First-principles data

| Formula | System | Theory | Bader charge of Ti (ground state) [e] |
|---|---|---|---|
| pristine anatase TiO2(101) | surface Ti atom (bonded to 5 O, and to O of the adsorbate; 0.9 Å below the adsorbate-free surface's top heavy atom; one of 2 alike) beside intact adsorbed Mo(CO)6, adsorption density 0.86 nm⁻² | r²SCAN on r²SCAN+rVV10 geometries | 2.27 |